Task: estimate the PBEsol+DMFT result for Zr2PdGe2 (P4/mbm).
Answer: max. long-lived d moment (PM state) 0.015 Bohr magnetons, largest instantaneous d-shell magnetic moment 0.787 Bohr magnetons and QP mass enhancement 1.007

Q: What does rev-vdW-DF2 give for HfTa₄Nb₅ (P4/mmm)?
A: The DOS near E_F (about ±0.2 eV) is 1.505 states/eV per atom.

Q: What does r²SCAN give for In₅NP₃As (Cm)?
A: The shortest interatomic distance is 2.187 Å.

Task: estimate the BEEF-vdW result for the (100) surface of HfS (I41md) (11.8 Å film) (remark: doubtful: it includes the strain energy of another functional's geometry).
Answer: surface energy per unit area 1.64 J m-2

Task: estimate the HSE result for Nb₆WZn (I4/mmm).
Answer: DOS near E_F (about ±0.4 eV) 0.838 states/eV per atom

Q: What does HSE give for Co₃In₂O₈ (C2/m)?
A: The maximum spin magnetic moment on a single atom is 0.291 Bohr magnetons.

Q: What does r2SCAN+SOC give for WRh₃ (P6₃/mmc)?
A: The DOS near E_F (about ±0.4 eV) is 0.689 states/eV per atom.

Task: estimate the GGA-PBEsol result for GaSnBi (I4mm).
Answer: bulk modulus 56 GPa